DFT results

HSE06 gives MgHf$_{2}$Ni$_{2}$(100) (P4/mbm) (7.2 Å thick layer) a N(E) within ~0.2 eV of E$_{F}$ of 0.507 states/eV per atom.
HSEsol predicts that HfNi$_{2}$B$_{2}$(100) (I4/mmm) (5.1 Å thick layer) has a N(E) within ~0.2 eV of E$_{F}$ of 0.547 states/eV per atom.
r2SCAN+SOC gives the neutral Si self-interstitial (Si$_\text{i}$) in SnSi$_{15}$ (P3m1) (supercell of 64 atoms, under silicon-rich conditions) (remark: doubtful: it includes the strain energy of another functional's geometry) an E$_{f}$ of 3.0 eV.
HSE06 predicts that a neutral Ca vacancy defect (Vac$_\text{Ca}$) in CaZrIr$_{2}$ (P4/mmm) (32-site supercell) has a N(E) within ~0.4 eV of E$_{F}$ of 0.305 states/eV per atom.
r2SCAN gives Hf replacing Y (Hf$_\text{Y}$) in LaYSeS (R3m) (1 in every 7 substituted) a N(E) within ~0.4 eV of E$_{F}$ of 0.450 states/eV per atom.
r2SCAN gives AuSbTe (C2/c) (remark: doubtful) a m$_{e}$* of 0.15 m0.
PBEsol gives the (10-10) surface of BaRh2In (R-3m) (5.3 Å film) a N(E) within ~0.2 eV of E$_{F}$ of 0.772 states/eV per atom.
PBEsol predicts that LaScO$_{2}$S (Cmcm) has a heat of formation of -3.1 eV per atom.